When the aqueous conversion of [CoI2(H2O)4] (octahedral, quartet) to [CoI2(H2O)2] (tetrahedral, quartet) (balanced with H2O(l)) is calculated with LC-ωPBE-D3(BJ)/SMD//B3LYP-D4 with no outer waters (remark: not checked against measurements), the standard Gibbs energy change at 25 °C is -11.3 kJ/mol.
When a Ga atom (bonded to 4 O; 3.79 Å from the defect) at interstitial H (charge -1; as H on metal; nearest metals Ga at 1.6 Å, Ga at 2.7 Å, Ga at 3.2 Å, Ga at 3.2 Å and Zn at 3.4 Å) in amorphous Ga-Zn oxide (Ga:Zn = 5:1) is calculated with HSE06 on r2SCAN geometries (remark: such values missed their lab check; a learned potential made the glass; usually not the lowest form at this charge; includes a lasting rearrangement of the glass), the quadrupole coupling C_Q of ⁷¹Ga is -24.0 MHz.